First-principles data

Q: What does DFT-r2SCAN give for MgGa$_{2}$SiN$_{4}$ in I$\bar{4}$2m (+3% biaxial strain in the (001) plane)?
A: The mean atomic volume is 11.2 Å³/atom.

Task: estimate the BEEF-vdW result for Zr$_{2}$SnPtSe$_{8}$ in P3m1 (+3% biaxial strain in the (0001) plane).
Answer: mean atomic volume 28.2 Å³/atom

Task: estimate the DFT (LDA) result for Ca$_{2}$SnSeS$_{2}$ in C2.
Answer: mean atomic volume 23.3 Å³/atom

Task: estimate the DFT-PBEsol result for Ga$_{2}$B$_{2}$P$_{3}$Sb in R3m.
Answer: mean atomic volume 17.3 Å³/atom